r2SCAN+rVV10 run on OH-terminated α-cristobalite SiO2(101) with 4.9 single Si-OH groups per nm², gain peak (mostly the bend of CH bonded to two C and Ru; the lower in wavenumber of 2 such) in the infrared difference spectrum (after less before, reacting groups only, field normal to the surface, 20 cm-1 line width) of the step O-H* + Ru(EtCp)(dmpd) → O-Ru(EtCp)* + Hdmpd (dmpd = 2,4-dimethylpentadienyl), slab model with a cell area of 1.6 nm² (remark: not checked against measurements; the product may have lower forms) finished: infrared intensity gained (per cell, as that of one line of the same height) = 2.9 km/mol